DFT results

Task: estimate the GGA-PBEsol result for polar orthorhombic Hf$_{0.5}$Zr$_{0.5}$O$_{2}$ (space group 29) with cation-site Sr at 3.12% and compensating O vacancies on 1.56% of the O sublattice ((001)-oriented film, ε = -2% (biaxial), one Zr$_{16}$Hf$_{15}$SrO$_{63}$ special quasirandom structure, monodomain, x1 along the long cell axis, x3 along P referenced to fluorite) (remark: not checked against measurements).
Answer: piezoelectric constant e33 -0.86 C/m², piezoelectric constant e31 -0.68 C/m², piezoelectric constant e32 -1.73 C/m², piezoelectric constant e15 -0.03 C/m² and piezoelectric constant e24 0.77 C/m²

Task: estimate the r²SCAN-D4//ωB97X-D3(BJ) result for dissociative ionization of gaseous ZrHCl$_{2}$ into ZrHCl + Cl⁺ + 2 e⁻ by electron impact (remark: not checked against measurements).
Answer: thermochemical threshold energy at 0 K 18.35 eV

Q: What does optB88-vdW//rev-vdW-DF2 give for an adlayer of CN on Al-terminated γ-TiAl(110) (simulation cell of 1.37 nm² in the surface plane) (remark: not checked against measurements; the surface itself rearranges)?
A: The mean formation energy per adsorbate (4.4 per nm², against CH4(g), NH3(g) and H2(g)) is 1.14 eV and the mean formation energy per adsorbate (8.8 per nm², against CH4(g), NH3(g) and H2(g)) is 1.26 eV.

Q: What does r²SCAN give for an O atom (bonded to 3 In; 2.89 Å from the defect) at interstitial H (charge -1; as H on metal; nearest metals In at 1.9 Å, In at 1.9 Å, In at 2.8 Å, In at 3.0 Å and In at 3.3 Å) in amorphous In-Ga-O with In:Ga = 2:1 (remark: such values missed their lab check; a learned potential made the glass; usually not the lowest form at this charge; includes a lasting rearrangement of the glass)?
A: The quadrupole coupling C_Q of ¹⁷O is 5.16 MHz and the field-gradient asymmetry η is 0.32.

Task: estimate the r²SCAN+rVV10//rev-vdW-DF2 result for the O-transfer step from adsorbed HCHO to the W(110) surface, HCHO* → CH$_{2}$* + O* (remark: not checked against measurements).
Answer: reaction energy (each species adsorbed separately) -1.81 eV

Task: estimate the ωB97X-D3(BJ) result for gaseous Ti(NMe2)(OH)2⁻ (singlet, anion of: (dimethylamido)dihydroxotitanium) (remark: a ground state's spin is unsure).
Answer: Ti-N distance 1.955 Å, Ti-O distance (center to ligand) 1.886 Å, N-Ti-O angle 117 degrees and O-Ti-O angle 124 degrees

Q: What does r²SCAN+rVV10 give for ferroelectric orthorhombic (Pca2_1) Hf$_{0.5}$Zr$_{0.5}$O$_{2}$(001) sandwiched between short-circuited Si-terminated CoSi$_{2}$(001) electrodes (4 cation planes thick, ordered alloy, fluorite-type CoSi2 strained to fit the film, abrupt single-domain model, polarization counted from cubic fluorite, at the interface that the polarization points away from) (remark: not checked against measurements; the electrode is strained by up to 5.1%)?
A: The areal density of contacts from the film's O to the electrode's Si is 7.6 per nm², the shortest length of contacts from the film's O to the electrode's Si is 1.68 Å, the mean length of contacts from the film's O to the electrode's Si is 1.68 Å, the areal density of contacts from the film's Zr to the electrode's Si is 7.6 per nm², the shortest length of contacts from the film's Zr to the electrode's Si is 3.14 Å and the mean length of contacts from the film's Zr to the electrode's Si is 3.25 Å.

Task: estimate the r²SCAN result for the lithium interstitial (Li$_{i}$) in Si (in the q = +1 charge state) (remark: such values missed their lab check; one k-point can split like atoms by about 0.3 eV; the frozen core may make Si's shifts 10 to 20% too large).
Answer: initial-state Si 2p binding-energy shift from the perfect crystal (mean over 4 atoms 2.4 Å from the defect's centre) 0.52 eV, initial-state Si 2p binding-energy shift from the perfect crystal (mean over 6 atoms 2.7 Å from the defect's centre) 0.46 eV and initial-state Si 2p binding-energy shift from the perfect crystal (mean over 5 atoms 4.5 Å from the defect's centre) 0.26 eV

Task: estimate the HSE06 (partly with r²SCAN force constants) + T-matrix and Boltzmann transport result for Zn on C's site in 4H-SiC (P63mc) (4H polytype, hexagonal (h) C site, neutral, 2 unpaired electrons, 1e20 defects/cm³, 300 K, relaxation-time approximation) (remark: the same calculation in r2SCAN missed its lab check; leaves out scattering by the defect's spin or reorientation; may not be converged in the phonon mesh; from a small supercell, whose images affect the defect strongly).
Answer: phonon frequency (below which 50% of the heat is carried) 2.1 THz and phonon mean free path (below which 50% of the heat is carried) 1500 nm

Q: What does r²SCAN+rVV10 give for MoO2Cl2 adsorbed on a full inhibitor layer of acetylacetone (enol) (bound by Hacac → C5H7O2* + ½ H2; 2.7 per nm²), less one molecule per cell, on Cu (111), bare (lateral cell area: 1.48 nm²) (remark: not checked against measurements)?
A: The molecular adsorption energy (negative if bound) is -1.96 eV.

Task: estimate the transition-state theory on ωB97M-V//r²SCAN+rVV10 result for the reaction O-H* + BCl3 → O-BCl2* + HCl on a-Al$_{2}$O$_{3}$ (7.2 OH/nm²) (1.11 nm² surface unit cell, gas-phase pressure of 10 Pa) (remark: r2SCAN+rVV10 missed its lab check on sticking probabilities; a lower path may exist; one patch of a glass that a learned potential made; other bonds change too; the saddle may be that of another motion; the slab has a lower form; with estimated vibrations).
Answer: log10 of the reverse rate constant in s⁻¹ (250 °C) 8.3 and log10 of the reaction probability per collision (250 °C) 0.0

Task: estimate the rev-vdW-DF2 result for the H-transfer step from adsorbed CH$_{3}$C(O)CC(CH$_{2}$)O to the Mo(110) surface, CH$_{3}$C(O)CC(CH$_{2}$)O* → CH$_{3}$C(O)CC(CH)O* + H* (remark: not checked against measurements).
Answer: reaction energy (each species adsorbed separately) -0.21 eV

Q: What does r²SCAN on r²SCAN+rVV10 geometries give for 2H-MoTe$_{2}$ (P63/mmc) with 12.5% of the Mo atoms replaced by Ta (1.6×10²¹ cm⁻³) (layered crystal in bulk form, ordered neutral dopants, lattice vectors from the r2SCAN+rVV10-relaxed undoped crystal) (remark: not checked against measurements)?
A: The change from spin-orbit coupling in the Fermi level's depth in the band (undoped host with as many holes in rigid bands) is -0.008 eV.

Task: estimate the HSE06 on r²SCAN geometries result for an In atom (neighbours O at 2.10, 2.11, 2.13 and 2.14 Å; nearest metal In at 3.12 Å; 2.18 Å from the defect) with the most spin in its sphere at an O vacancy (charge +1; the missing O was bonded to 2 In, 1 Ga and 1 Zn; nearest metals Ga at 1.9 Å, Zn at 2.0 Å, In at 2.2 Å, In at 2.3 Å and In at 3.7 Å) in non-crystalline InGaZnO$_{4}$ formed by cooling at 270 kelvin per picosecond (remark: not checked against measurements; a learned potential made the glass; it may ionize in a larger cell; this method's Ga and In couplings were 30 to 70% too small in two measured radicals; the isotropic part lacks core polarization; this form is never the stable one in HSE06).
Answer: isotropic ¹¹⁵In hyperfine coupling 1662 MHz, principal ¹¹⁵In hyperfine value (smallest in size) 1632 MHz, principal ¹¹⁵In hyperfine value (middle in size) 1635 MHz and principal ¹¹⁵In hyperfine value (largest in size) 1719 MHz

Task: estimate the r²SCAN result for wurtzite AlN containing 8.33 at.% lutetium relative to total cations (stress-free, Al$_{44}$Lu$_{4}$N$_{48}$ SQS supercell, one configuration) (remark: not checked against measurements).
Answer: lattice constant a 3.160 Å and lattice constant c 5.017 Å

Q: What does r²SCAN+rVV10//rev-vdW-DF2 give for cyclo[CH(O)CHCH$_{2}$CH$_{2}$CHCH]* + O* → cyclo[CH(O)CHCH$_{2}$CHCHCH]* + OH* on Rh(211) (remark: not checked against measurements; the slab's lower magnetic state isn't used)?
A: The reaction energy (each species adsorbed separately) is -0.74 eV.

Task: estimate the rev-vdW-DF2 result for HCO adsorbed on Al/Co-terminated CoAl(110) (remark: this method missed its lab check).
Answer: formation energy (against CH4(g), H2O(g) and H2(g)) 0.85 eV

Q: What does RPBE give for arsenic substituted for silicon at the (011) twin boundary in MnP-structured NiSi (1 solute atom per 0.66 nm²) (remark: not checked against measurements)?
A: The Rice-Wang change in the work of separation per solute atom (negative if embrittling) (solute at its most stable site on either fracture surface) is -1.26 eV.

Q: What does PBE0-D3(BJ) give for gaseous B(tBu)Cl2?
A: The B-C distance (centre to ligand) is 1.572 Å, the B-Cl distance (centre to ligand) is 1.753 Å, the intrinsic atomic orbital charge on the central B is 0.22 e and the Bader charge on the central B is 1.99 e.

Task: estimate the RPBE//rev-vdW-DF2 result for cyclo[CCHCHCHCHCHCHCH] adsorbed on Al-terminated θ-CuAl2(001) (remark: the same calculation in rev-vdW-DF2 missed its lab check).
Answer: formation energy (against CH4(g) and H2(g)) 11.08 eV

Task: estimate the r²SCAN+rVV10 result for a Pca2_1 ZrO$_{2}$ (001) slab in vacuum (6 cation layers) (1 by 2 cell, polar axis c, positive face gains 3 F⁻ and negative face has as many O swapped out for F per 53 Å² cell) (remark: the same calculation in HSE06 missed its lab check; the k-mesh can miss a band edge).
Answer: ionisation energy (from the bulk band edge, polarization's positive face) 7.52 eV and ionisation energy (from the bulk band edge, polarization's negative face) 7.83 eV

Task: estimate the transition-state theory on rev-vdW-DF2//r²SCAN+rVV10 result for (benzene)(1,3-cyclohexadiene)ruthenium adsorbed on a full inhibitor layer of (dimethylamino)trimethylsilane (bound by SiMe3(NMe2) + H* → SiC3H9* + C2H7N; 2.8 per nm²), less one molecule per cell, on a-SiO$_{2}$ (4.1 OH/nm²) (1.45 nm² surface unit cell, gas-phase pressure of 10 Pa) (remark: not checked against measurements; one patch of a glass that a learned potential made; the slab has a lower form; with estimated vibrations).
Answer: log10 of the equilibrium fractional coverage by the intact molecule, ignoring reactions (250 °C) -9.2

Q: What does r²SCAN+rVV10 give for a surface Al atom (bonded to 6 Ru and 4 Al, and to Cl of the adsorbate; level with the adsorbate-free surface's top heavy atom) beside reacted AlMe2Cl (split into C2H6Al (on Ru) and Cl (on Al and Ru)) on clean (110)-oriented RuAl surface (at a coverage of 1.00/nm²) (remark: other products may be lower)?
A: The shortest bond length Al-Ru is 2.53 Å, the longest bond length Al-Ru is 2.68 Å, the shortest bond length Al-Al is 2.85 Å, the longest bond length Al-Al is 3.01 Å and the bond length Al-Cl (to the adsorbate) is 2.46 Å.

Task: estimate the dielectric-dependent range-separated hybrid r²SCAN result for O on Te's site in free-standing monolayer GaTe.
Answer: most stable charge with Fermi level in mid gap 0.00 e, highest stable charge 0.00 e and lowest stable charge -1 e

Task: estimate the binary-encounter-Bethe (BEB) theory on Hartree-Fock orbitals with an ωB97M-V threshold result for gaseous NC4H8 (name: the neutral radical of the pyrrolidino ligand) (remark: not checked against measurements).
Answer: electron-impact ionization rate coefficient (Maxwellian electrons, kT = 2 eV) 2e-16 m³/s, electron-impact ionization rate coefficient (Maxwellian electrons, kT = 3 eV) 1.7e-15 m³/s, electron-impact ionization rate coefficient (Maxwellian electrons, kT = 5 eV) 1.3e-14 m³/s and electron-impact ionization rate coefficient (Maxwellian electrons, kT = 10 eV) 7.2e-14 m³/s

Q: What does CCSD(T)//ωB97X-D3(BJ) give for the electron-induced heterolysis AsH$_{2}$(NH$_{2}$) → AsH$_{2}$⁺ + NH$_{2}$⁻ in the gas phase (remark: not checked against measurements)?
A: The thermochemical threshold energy at 0 K is 11.31 eV.

Q: What does rev-vdW-DF2 give for CH3C(C)CH adsorbed on Ru(10-11)?
A: The shortest bond from adsorbate C to surface Ru is 2.10 Å, the longest C-C bond length within the adsorbate is 1.50 Å and the C-H bond length within the adsorbate is 1.10 Å.

Q: What does GGA-PBEsol give for Ruddlesden-Popper Ca2HfO4 ((001) film at -2% biaxial strain, space group Pbca, the ideal Ruddlesden-Popper cell's axes a ≤ b, single domain at 0 K and fixed strain) (remark: not checked against measurements)?
A: The permittivity between fields of ±1 MV/cm (normal to the film) is 15.5, the polarization induced by 1 MV/cm (normal to the film) is 1.29 μC/cm² and the energy density stored at 1 MV/cm (normal to the film) is 0.64 J/cm³.

Task: estimate the HSE result for one extra H2O molecule (intact or dissociated into two OH groups) in amorphous In-Ga-Zn-O (In:Ga:Zn = 1:1:2) (mean over near-void sites) (remark: a learned potential made the glass; not checked against measurements, and a related check on crystals missed).
Answer: energy as two hydroxyls less that as the whole molecule -0.57 eV

Task: estimate the transition-state theory on optB88-vdW//r²SCAN+rVV10 (no better than guessing on published processes) result for the initial uptake of tetrakis(dimethylamido)hafnium after the inhibitor 3-hexyne (100 Pa; a full layer wherever it stays) on clean Pt(111) compared with amorphous HfO$_{2}$ with an OH density of 6.7 nm⁻² (precursor pressure of 10 Pa) (remark: r2SCAN+rVV10 missed its lab check on sticking probabilities; first steps on ideal surfaces, not a film's selectivity; one patch of a glass that a learned potential made; this approach missed its lab check on selectivity; uptake on Pt(111) is rough).
Answer: log10 of the uptake rate on Pt(111) over that on HfO2 (150 °C) -15.8, log10 of the uptake rate on Pt(111) over that on HfO2 (250 °C) -14.7 and log10 of the uptake rate on Pt(111) over that on HfO2 (350 °C) -13.9

Q: What does GGA-PBEsol give for a 3-atom Rh cluster on bare bixbyite In2O3(111) (putative global minimum, including any reaction with the surface) (remark: the same calculation in r2SCAN+rVV10 missed its lab check; it reacts with the surface, and a lower structure may well be missing)?
A: The binding energy per atom against isolated adatoms (positive if bound) is 0.97 eV, the energy per atom relative to the bulk metal is 1.96 eV and the binding energy per atom against free atoms (positive if bound) is 4.72 eV.

Q: What does r²SCAN give for tetragonal (P42/nmc) ZrO$_{2}$ with uncompensated O vacancies on 3.12% of the O sites (no applied stress or strain, modeled with a Zr$_{32}$O$_{62}$ cell) (remark: not checked against measurements)?
A: The mean optical permittivity is 5.54.